DFT results

## Cl substitutional at the S site of freestanding single-layer 1T-PtS$_{2}$
HSE06 results
remark: such values missed their lab check
(0/+) level relative to the valence band maximum: 1.33 eV
(0/+) level's depth below the conduction band minimum: 1.36 eV
charge-state transition energy E(+1/0) on the absolute vacuum scale: -5.68 eV
(-/0) level relative to the valence band maximum: 2.39 eV
(-/0) level's depth below the conduction band minimum: 0.29 eV
charge-state transition energy E(0/-1) on the absolute vacuum scale: -4.62 eV

## an isolated pair of neutral Li and Sc atoms, lowest electronic state found
scalar-relativistic r2SCAN results
HOMO level at 2.2 Å separation: -3.35 eV
HOMO level at 2.4 Å separation: -3.06 eV

## CH3CH(CH2)CH3 adsorbed on Al-terminated Al3Ti(110)
rev-vdW-DF2 results
net Bader charge of the adsorbate: -0.72 e
ΔΦ$_{ads}$ at an area of 1.4 nm² per adsorbate: 0.02 eV
top harmonic vibrational frequency of the adsorbed species: 3002 cm⁻¹

## the CsCl-type NiAl(110) / C11b MoSi2(110) junction, listed from the bottom up, matched at 8:5 surface cells, strained by up to 1.7%, each crystal's close-packed rows turned from the last one's by 24°
r2SCAN results
remark: an idealized interface
interlayer spacing (between the lower NiAl and the upper MoSi2): 2.19 Å
shortest Al–Si distance across the lower NiAl/upper MoSi$_{2}$ interface: 2.66 angstrom
shortest Al–Mo distance across the lower NiAl/upper MoSi$_{2}$ interface: 2.54 angstrom
shortest Ni–Si distance across the lower NiAl/upper MoSi$_{2}$ interface: 2.26 angstrom
shortest Ni–Mo distance across the lower NiAl/upper MoSi$_{2}$ interface: 2.96 angstrom

## Sc/Nb co-substituted Pca2₁ ZrO$_{2}$ (Sc on 6.25% of cation sites, Nb on 6.25% of cation sites), unstressed, one Zr$_{28}$Sc$_{2}$Nb$_{2}$O$_{64}$ SQS, uniform polarization inversion, SA-type oxygen displacement across the cation planes, Pbcm structure on the path
r2SCAN+rVV10 results
remark: this method missed its lab check; real films switch at far lower fields
theoretical intrinsic coercivity from the steepest slope of the polarization-reversal path, forward: 13.5 MV/cm
homogeneous-switching coercive field from the path's steepest slope, backward: 13.4 MV/cm

## Cu2O (space group Pn-3m), interstitial H next to interstitial H, in its lowest form at each charge
HSE06 results
remark: not checked against measurements
(0/+) level relative to the valence band maximum: 0.28 eV
dε(+1/0)/dP, referenced to the VBM: -5 meV/GPa
d(E$_{C}$ − E$_{T}$)/dp, +1/0 level: 29 meV/GPa

## amorphous In-Ga-Zn oxide (In:Ga:Zn = 5:1:6), O atom (bonded to 2 In and 2 Zn at 2.02 to 2.20 Å), defect-free, quenched sample 4
r2SCAN with semicore states results
remark: such values missed their lab check; a learned potential made the glass
C_Q (e²qQ/h) of ¹⁷O: -3.40 MHz

## the sublimation Nb4Cl16F4(s) → Nb4Cl16F4(g), molecular crystal, space group P-1, 1 formula unit per primitive cell
rev-vdW-DF2 results
remark: this method missed its lab check on differences between like compounds; probably too high, as the crystal has no thermal expansion or disorder
ΔS$_{subl}$ (T = 298 K, P = 1 bar): 237 J/(mol K)

## Si segregated to the Σ7 (21$\bar{3}$0)[0001] symmetric tilt GB in hexagonal close-packed Ru, substitutional at Ru site, 3.28 solute atoms/nm²
PBEsol + Landauer transport results
remark: the same calculation in r2SCAN missed its lab check on pure metals' clean boundaries; the solute changed the boundary's structure; may not be converged
segregation-induced change in GB specific resistance: 0.211 fΩ m²
RA product: 0.790 fΩ m²
mean electron reflection probability: 53.5 %
Landauer–Büttiker conductance per unit area: 0.6775 ×10¹⁵ S/m²

## dissociation of adsorbed SiH$_{3}$ into adsorbed SiH$_{2}$ and H on the Si/Ti-terminated Ti$_{5}$Si$_{3}$(0001) surface
optB88-vdW//rev-vdW-DF2 results
remark: the same calculation in rev-vdW-DF2 missed its lab check; the program warned about an electronic state
intrinsic activation energy of the surface step, from the adsorbed reactant: 0.58 eV

## pristine molybdenum (110) substrate, C atom (bonded to H and 2 C, and to Mo of the surface; C-C 1.45 Å, C-surface Mo 2.20 Å; one of 3 alike) of intact adsorbed aniline, adsorbate coverage of 0.89 per nm²
r2SCAN+rVV10 results
C-H bond distance: 1.09 angstrom
height along the surface normal, measured from the adsorbate-free slab's topmost heavy atom: 2.3 angstrom

## amorphous Si$_{3}$N$_{4}$ film surface with NH$_{2}$ and NH site densities of 4.3 and 4.3 nm⁻², respectively, reaction N-H* + MoO2Cl2 → N-MoO2Cl* + HCl at a full inhibitor layer of pivalic acid (bound by tBuCOOH + NH2* → C5H9O2* + NH3; 3.4 per nm²), less one molecule per cell,, 1.16 nm² surface unit cell
rev-vdW-DF2//r2SCAN+rVV10 results
remark: not checked against measurements; its edge-sharing tetrahedra may be unusually reactive; one patch of a glass that a learned potential made; the slab has a lower form
transition-state level, with the zero of energy at the separated reactants: 0.55 eV
barrier height measured from the adsorbed state: 1.38 eV
reaction energy to the adsorbed products, relative to the separated reactants: 0.36 eV
ΔE, separated reactants → separated products: 0.26 eV

## aluminum nitride (AlN) (space group P6$_{3}$mc), ordered alloy with B on 1 of 2 Al sites, wurtzite, charge-neutral AlBN$_{2}$ supercell, space group P3m1, B occupying entire (0001) planes, uniaxial tension along [0001], other stress components relaxed
r2SCAN results
lateral strain normal to both the tensile axis and [2$\bar{1}$$\bar{1}$0] at 15% elongation: -1.4 %
lateral strain normal to both the tensile axis and [2$\bar{1}$$\bar{1}$0] at 16.2% elongation: -1.5 %
lateral strain normal to both the tensile axis and [2$\bar{1}$$\bar{1}$0] at 17.5% elongation: -1.5 %

## amorphous In-Ga-Zn oxide (In:Ga:Zn = 1:4:1), Ga atom (neighbours O at 1.87, 1.94, 1.94, 1.97, 2.14 and 2.32 Å; nearest metal Ga at 2.90 Å; 4.03 Å from the defect) at interstitial H (charge 0; as a hydroxyl; nearest metals Ga at 2.1 Å, Ga at 2.4 Å, Zn at 2.4 Å, Ga at 2.6 Å and Ga at 3.3 Å)
HSE06 on r2SCAN geometries results
remark: a learned potential made the glass; it may ionize in a larger cell; this form is never the stable one in HSE06
spin-up minus spin-down s-electron count in the atomic PAW sphere: 0.003 electrons
n$_{p}$↑ − n$_{p}$↓ within the atomic PAW sphere: 0.002 electrons
d contribution to the atomic spin moment inside the PAW sphere: 0.000 electrons

## gaseous WO, name: tungsten monoxide
ωB97M-V//ωB97X-D3(BJ) results
remark: the singlet is spin-contaminated, so the true gap is probably about twice this; a ground state's spin is unsure
singlet–triplet electronic energy gap (E$_{S}$ − E$_{T}$): 0.39 eV

## non-crystalline In-Ga oxide of metal composition In:Ga = 2:1, O atom (bonded to 2 In and 1 Ga; 2.61 Å from the defect) at interstitial H (charge +1; as a hydroxyl; nearest metals Ga at 2.3 Å, Ga at 2.5 Å, In at 2.7 Å, In at 3.1 Å and In at 3.3 Å)
HSE06 on r2SCAN geometries results
remark: such values missed their lab check; a learned potential made the glass; includes a lasting rearrangement of the glass
C_Q (e²qQ/h) of ¹⁷O: 3.80 MHz